We ran HSE06 on r²SCAN geometries on an In atom (bonded to 6 O; 3.56 Å from the defect) at interstitial H (charge -1; as H on metal; nearest metals In at 1.8 Å, Zn at 1.9 Å, Zn at 2.1 Å, Zn at 2.3 Å and In at 3.2 Å) in InGaZnO₄ quenched into the amorphous state at 3 K ps⁻¹ (remark: such values missed their lab check, which had only other elements; a learned potential made the glass; usually not the lowest form at this charge; includes a lasting rearrangement of the glass; the sign means little, as η is near 1) and found that its ¹¹⁵In NQCC (C_Q) is 145 MHz.

When gaseous OsF2⁺ (sextet, cation of: osmium difluoride) is calculated with B2GP-PLYP-D3(BJ)//ωB97X-D3(BJ) (remark: the doublet is spin-contaminated, so the true gap may differ much), the sextet-to-doublet electronic energy change is 0.67 eV.

We ran rev-vdW-DF2 on HCHO(ads) → CH₂(ads) + O(ads) on Al-terminated Al₃Ti(110) (remark: this method missed its lab check) and found that its transition-state energy relative to the adsorbed reactant is 0.40 eV and its apparent activation barrier, referenced to the gas-phase reactant is -1.20 eV.

When polar orthorhombic (Pca21) Hf0.5Zr0.5O2 with Y on 3.12% of the cation sites, Sc on 3.12% of the cation sites and compensating vacancies on 1.56% of the O sites (stress-free, one quasi-random Hf15Zr15YScO63 cell, lowest unconstrained path found for polarization reversal in 32 formula units) is calculated with HSE06 on r²SCAN+rVV10 geometries (remark: not checked against measurements), the barrier height for polarization switching is 41.1 meV per formula unit.

When SiH4 adsorbed on fluorinated bixbyite Y2O3(111), with 9.3 F per nm² (coverage 0.52 per nm², intact) is calculated with rev-vdW-DF2//r²SCAN+rVV10 (remark: not checked against measurements; one of several forms of this termination), the electronic adsorption energy ΔE_ads, exothermic negative is -0.16 eV.

We ran r²SCAN on r²SCAN+rVV10 geometries on a Si atom (bonded to 3 H and N; Si-N 1.74 Å; one of 2 alike) of intact adsorbed trisilylamine on Ru(0001) surface with a 1/4 ML p(2×2) oxygen adlayer in hcp hollow sites (adsorbed at a surface density of 0.99 × 10¹⁴ per cm²) (remark: at best metastable, as a reacted form is lower) and found that its initial-state Bader charge of Si (no core hole) is 2.71 e, its Bader charge of Si with the core hole (hole charge included) is 1.84 e and its Bader electrons gained by the adsorbate upon core-hole creation (overestimates the charge transfer) is 0.59.

We ran transition-state theory on r²SCAN+rVV10 on the reaction butanal → butanal* (bound by its C and its O) on hydroxylated monoclinic ZrO2(-111), with 4.5 bridging OH per nm² (1.33 nm² cell, gas at 10 Pa) (remark: this method missed its lab check on sticking probabilities; includes a rearrangement of the surface; the product can fall back, so it assumes a further step that takes 1 s; with estimated vibrations) and found that its log10(r_net / s⁻¹) per site at 150 °C, competing reactions neglected is -2.2, its log10(r_net / s⁻¹) per site at 250 °C, competing reactions neglected is -4.4, its log10(r_net / s⁻¹) per site at 350 °C, competing reactions neglected is -6.0 and its log10(r_net / s⁻¹) per site at 450 °C, competing reactions neglected is -7.2.

When a Ga atom (bonded to 5 O; 3.18 Å from the defect) at an O vacancy holding one H (charge +1; as H on metal; the missing O was bonded to 1 In and 2 Ga; nearest metals Ga at 2.0 Å, In at 2.0 Å, Ga at 2.4 Å, Ga at 3.5 Å and Zn at 3.5 Å) in amorphous multicomponent oxide with In, Ga and Zn cations in a mole ratio of 2:3:1 is calculated with DFT (r2SCAN) (remark: not checked against measurements; a learned potential made the glass; without the cell's charged background, about 0.2 eV higher per unit of positive charge; with the core hole its sign may differ), the initial-state contribution to the Ga 1s binding energy shift from the average over Ga atoms in the defect-free film is -0.23 eV and the defect-induced initial-state shift in the Ga 1s binding energy of the same atom is 0.11 eV.